Computed values

According to r2SCAN, cubic BaSnO₃ (Pm3̄m, #221) (cubic perovskite structure, stretched along [111] with the remaining stresses relaxed to zero) (remark: past the first instability in r2SCAN) has a separation of the barium–oxygen neighbours most extended by the load at 12.5% applied tensile strain of 3.150 angstrom, a separation of the barium–oxygen neighbours most extended by the load at 15% applied tensile strain of 3.198 angstrom, a separation of the barium–oxygen neighbours most extended by the load at 17.5% applied tensile strain of 3.247 angstrom, a separation of the barium–oxygen neighbours most extended by the load at 20% applied tensile strain of 3.296 angstrom, a separation of the barium–oxygen neighbours most extended by the load at 22.5% applied tensile strain of 3.347 angstrom and a separation of the barium–oxygen neighbours most extended by the load at 25% applied tensile strain of 3.397 angstrom.